Calculated properties

Q: What does r2SCAN meta-GGA give for TiV3Rh2Pt2 [Fmmm]?
A: The mean Ti–neighbor distance (12 nearest neighbors) is 2.705 angstrom.